{"formula": "BaSrMn₂O₅", "sg": "P4/mmm", "case": "neutral O vacancy (V_O) (site 1 of 2), supercell size: 36 atoms", "xc": "r²SCAN", "remark": "not the ground state", "average outward displacement of the defect's nearest neighbors [Å]": 0.082, "maximum change in position of a host atom [Å]": 0.082}
{"formula": "In₄P₃As", "sg": "Pmm2", "case": "neutral In vacancy (V_In) (next to 4 P), supercell size: 32 atoms", "xc": "r²SCAN", "average outward displacement of the defect's nearest neighbors [Å]": -0.068, "maximum change in position of a host atom [Å]": 0.213}
{"formula": "Ta₃Nb₂Au", "sg": "P4/mmm", "case": "neutral antisite Nb on the Au sublattice (Nb_Au), supercell size: 24 atoms", "xc": "r²SCAN", "average outward displacement of the defect's nearest neighbors [Å]": -0.011, "maximum change in position of a host atom [Å]": 0.047}
{"formula": "Sc₄In₂AlN₇", "sg": "Cm", "case": "neutral In vacancy (V_In) (site 2 of 2), supercell size: 42 atoms", "xc": "r²SCAN", "average outward displacement of the defect's nearest neighbors [Å]": 0.079, "maximum change in position of a host atom [Å]": 0.108}
{"formula": "SrCa2WN4", "sg": "Pmn21", "case": "neutral Sr vacancy, 32-atom cell", "xc": "r²SCAN", "average outward displacement of the defect's nearest neighbors [Å]": 0.117, "maximum change in position of a host atom [Å]": 0.266}
{"formula": "Ti₂VO₅", "sg": "C2/c", "case": "neutral O vacancy (Vac_O) (next to 3 Ti and 1 V), supercell size: 32 atoms", "xc": "r²SCAN", "average outward displacement of the defect's nearest neighbors [Å]": 0.001, "maximum change in position of a host atom [Å]": 0.124}
{"formula": "Mg₂Pt₉Ni", "sg": "P4/mmm", "case": "neutral Pt vacancy (V_Pt) (site 4 of 4), supercell size: 48 atoms", "xc": "r²SCAN", "average outward displacement of the defect's nearest neighbors [Å]": -0.052, "maximum change in position of a host atom [Å]": 0.104}
{"formula": "ZrTa₂MoS₈", "sg": "Pmm2", "case": "neutral Ta vacancy (V_Ta) (site 2 of 2), supercell size: 24 atoms", "xc": "r2SCAN+rVV10", "remark": "doubtful: the cell, or its vacuum, may be too small for this result", "average outward displacement of the defect's nearest neighbors [Å]": 0.136, "maximum change in position of a host atom [Å]": 0.697}
{"formula": "Nb3Te5", "sg": "P1", "case": "neutral Te vacancy (site 8 of 10), 32-atom cell", "xc": "r²SCAN", "average outward displacement of the defect's nearest neighbors [Å]": 0.002, "maximum change in position of a host atom [Å]": 0.145}
{"formula": "Ti₂NbRu₆Al₃", "sg": "P3̄m1", "case": "neutral antisite Al on the Ru sublattice (Al_Ru) (next to 4 Al, 1 Nb and 3 Ti), supercell size: 36 atoms", "xc": "r²SCAN", "average outward displacement of the defect's nearest neighbors [Å]": 0.096, "maximum change in position of a host atom [Å]": 0.117}
{"formula": "Ti3CuGa3", "sg": "C2/m", "case": "neutral Ga vacancy (next to 4 Ga and 7 Ti), 42-atom cell", "xc": "r²SCAN", "average outward displacement of the defect's nearest neighbors [Å]": -0.041, "maximum change in position of a host atom [Å]": 0.208}
{"formula": "Cd₆S₅Se", "sg": "C222", "case": "neutral Cd vacancy (V_Cd) (next to 4 S), supercell size: 24 atoms", "xc": "r²SCAN", "average outward displacement of the defect's nearest neighbors [Å]": -0.003, "maximum change in position of a host atom [Å]": 0.066}
{"formula": "Sr₂MgS₃", "sg": "P3̄m1", "case": "neutral S vacancy (V_S) (next to 3 Mg and 3 Sr), supercell size: 24 atoms", "xc": "r²SCAN", "average outward displacement of the defect's nearest neighbors [Å]": 0.000, "maximum change in position of a host atom [Å]": 0.027}
{"formula": "MgCd5Hg2Te8", "sg": "Pm", "case": "neutral Te vacancy (site 5 of 8), 32-atom cell", "xc": "r²SCAN", "average outward displacement of the defect's nearest neighbors [Å]": 0.235, "maximum change in position of a host atom [Å]": 0.716}
{"formula": "Hg₃ZrSe₂Cl₆", "sg": "P2₁/c", "case": "neutral Hg vacancy (V_Hg) (site 1 of 2), supercell size: 24 atoms", "xc": "HSE06+D3", "average outward displacement of the defect's nearest neighbors [Å]": 0.121, "maximum change in position of a host atom [Å]": 0.648}
{"formula": "TiGeO₄", "sg": "P2₁2₁2", "case": "neutral antisite Ti on the Ge sublattice (Ti_Ge), supercell size: 24 atoms", "xc": "HSE", "average outward displacement of the defect's nearest neighbors [Å]": 0.037, "maximum change in position of a host atom [Å]": 0.044}